{"formula": "Cu₂MoO₄", "sg": "#70", "xc": "r2SCANh", "theoretical band gap [eV]": 2.34}
{"formula": "InGa3N4", "sg": "Cm", "case": "Ru on Ga's site", "xc": "r2SCAN, against HSE06's band edges", "defect's donor level, below the conduction-band bottom [eV]": 0.22, "defect's deepest level, from the nearer band edge [eV]": 0.66}